Calculated properties

Calculations on LiMgZnMn3O8 (R3m) with MACE-MPA-0 (machine-learned potential) (remark: doubtful: the cell and its end members may not have kept one structure) yield a mixing energy relative to LiMg2Mn3O8 and LiZn2Mn3O8 in the R3m structure of -15.48 meV atom⁻¹.